Simulation summary

| Crystal | System | Method | Remark | Result |
|---|---|---|---|---|
| C atom adsorbed on the Ir(111) surface | - | r2SCAN+rVV10//rev-vdW-DF2 | the same calculation in rev-vdW-DF2 missed its lab check | energy of formation from CH₄(g) and H₂(g) 1.40 eV |
| nitrogen-on-oxygen substitutional defect in InGaZnO₄ (amorphous, low density, 4.75 g/cm³) | O site, pre-defect bonds 1.86/1.89 Å to Ga and 2.23 Å to In, E_F = E_C, vs. ½N₂ and ½O₂ | HSE06 | a learned potential made the glass; not checked against measurements, and a related check on crystals missed; one site in one model | formation energy of the defect in the -1 charge state 3.44 eV |
| Mo((CH3)3CN)2Cl adsorbed on Mo(110) | - | optB88-vdW//rev-vdW-DF2 | the same calculation in rev-vdW-DF2 missed its lab check; some starts fell apart, so it may be short-lived | energy of formation from Mo(s), CH₄(g), NH₃(g), HCl(g) and H₂(g) 1.51 eV |
| COH adsorbed on (101̄1)-oriented ε-TaN terminated by nitrogen atoms | - | RPBE//rev-vdW-DF2 | the same calculation in rev-vdW-DF2 missed its lab check | formation energy referenced to gas-phase CH₄, H₂O and H₂ 1.48 eV |
| N on O's site in amorphous In-Ga oxide (In:Ga = 1:1) | at an O site originally bonded to Ga at 1.82 Å, Ga at 2.01 Å, In at 2.16 Å, In at 2.20 Å, Fermi level at the conduction band minimum, against ½N2 and ½O2 | r2SCAN | a learned potential made the glass; not checked against measurements, and a related check on crystals missed; one site in one model | formation energy of the defect in the +1 charge state 4.24 eV |
| adsorbed NH on Si–Ti-terminated C54-TiSi₂(131) (lattice constants ordered a < b < c) | - | RPBE//rev-vdW-DF2 | the same calculation in rev-vdW-DF2 missed its lab check | energy of formation from NH₃(g) and H₂(g) -0.79 eV |
| Al(Me-amd) adsorbed on Ru(0001) | Me-amd: N,N'-dimethylacetamidinate | rev-vdW-DF2 | this method missed its lab check | formation energy ΔE_f with respect to solid aluminum and gaseous CH₄, NH₃ and H₂ 1.48 eV |
| one added water molecule (whole or as two hydroxyls) in amorphous In-Zn oxide (In:Zn = 1:5) | at a site beside a void where it rests at charge 0 as two hydroxyls, with O bonded to Zn at 2.05 Å, Zn at 2.06 Å, Zn at 2.21 Å, and O bonded to Zn at 1.95 Å, Zn at 2.01 Å, Zn at 2.05 Å, Fermi level at the conduction band minimum, against water vapour | DD-PBE0 | a learned potential made the glass; not checked against measurements, and a related check on crystals missed; without dispersion; one site in one model; includes a lasting rearrangement of the glass | formation energy of the defect in the 0 charge state -0.04 eV |